Formula & Space group & System & Functional & Ti–Al interatomic distance (2 closest Al neighbours) [angstrom] & Longitudinal force constant Φ$_{L}$(Ti–Al) for the 2 Al atoms nearest to Ti [eV/Å²] & Distance between Ti and its 3rd closest Al neighbor [angstrom] & Spring constant for stretching between titanium and the 3rd closest aluminum atom [eV/Å²] & Distance between Ti and its 6th closest N neighbour [angstrom] & k$_{stretch}$(Ti–N) for the 6th nearest N [eV/Å²] \\
\hline
wurtzite aluminium nitride & P6$_{3}$mc, hexagonal & Ti interstitial ($\mathrm{Ti_{i}}$), q = +2, 2 unpaired spins & HSE06 hybrid DFT & 2.34 & 10.3 & 2.41 & 9.1 & 2.45 & -0.4 \\